BaAu5 in P6/mmm, (10-10) surface, 8.0 Å film by HISS => vacuum work function 4.22 eV
Ir5RhAl6 in Cmmm, (010) surface, 6.3 Å film by DFT-HSE06 (remark: doubtful) => vacuum work function 5.01 eV
Bi$_3$Ba in No. 221, (311) face, film 6.1 angstroms in thickness by DFT-PBEsol => vacuum work function 3.30 eV
AgMgBa in No. 129, (100) face, film 9.4 angstroms in thickness by DFT-HSE06 => vacuum work function 2.74 eV
Mo$_3$VNb in No. 63, (001) face, film 8.8 angstroms in thickness by DFT-r2SCAN => vacuum work function 4.49 eV
In$_2$AgCa$_3$ in No. 123, (110) face, film 5.2 angstroms in thickness by r2SCAN+SOC (remark: doubtful) => vacuum work function 2.95 eV
Ni$_2$Fe$_3$ in No. 53, (100) face, film 6.0 angstroms in thickness by DFT-HSE06 (remark: doubtful: the cells may be in different spin or electronic states, so their differences needn't come from the stated change) => vacuum work function 4.70 eV
BaAu2BiSb in P4/nmm, (100) surface, 4.9 Å film by SOGGA => vacuum work function 3.31 eV
Ti$_5$Se$_4$ in No. 87, (110) face, film 13.6 angstroms in thickness by DFT-HSE06 => vacuum work function 3.59 eV
Au$_2$MnMg in No. 225, (110) face, film 4.5 angstroms in thickness by PBEsol+SOC => vacuum work function 4.19 eV
TiInAgS$_3$, (010)-cut slab, ~8 Å thick, indexed on the ordered crystal's axes, outermost In replaced by Tl by vdW-DF3-opt1 => vacuum work function 4.32 eV
In$_3$RuY$_3$Ge$_2$ in No. 189, (10$\bar{1}$0) face, film 6.3 angstroms in thickness by MS0 => vacuum work function 3.38 eV
Sc$_6$PAs$_5$ in No. 12, (010) face, film 17.1 angstroms in thickness by r2SCAN+D3(BJ) => vacuum work function 4.33 eV
WNbTa$_2$C$_2$ in No. 156, (11$\bar{2}$0) face, film 9.3 angstroms in thickness by r2SCAN+SOC => vacuum work function 3.70 eV
Al$_3$NiRh$_2$Zr$_2$Hf in No. 38, (010) face, film 12.1 angstroms in thickness by DFT-r2SCAN => vacuum work function 3.78 eV
CoSi in Pnma, (100) surface, 7.9 Å film by DFT-PBEsol => vacuum work function 4.91 eV [observed: CoSi (P213): work function 4.87 eV (polycrystal)]
ThCr2Si2-type Rh$_2$BaAs$_2$, (101) face, film 7.7 angstroms in thickness by WC => vacuum work function 3.40 eV
SrPdP in P63/mmc, (11-20) surface, 8.2 Å film by DFT-r2SCAN => vacuum work function 3.52 eV
Co$_2$CaSiP in No. 107, (100) face, film 7.6 angstroms in thickness by DFT-PBEsol => vacuum work function 4.21 eV
Ga$_2$CuPd$_3$ in No. 123, (110) face, film 4.4 angstroms in thickness by DFT-r2SCAN (remark: doubtful) => vacuum work function 4.72 eV
In$_3$Pt$_2$Y$_2$ in No. 12, (001) face, film 20.3 angstroms in thickness by r2SCAN+SOC => vacuum work function 4.07 eV
NiSeS, 2D form by DFT-PBEsol => vacuum work function 4.96 eV
Cu$_4$BaAs$_2$ in No. 166, (10$\bar{1}$0) face, film 3.6 angstroms in thickness by DFT-r2SCAN => vacuum work function 3.61 eV
β-Cu$_4$Ti, (001) face, film 12.8 angstroms in thickness by BEEF-vdW => vacuum work function 4.93 eV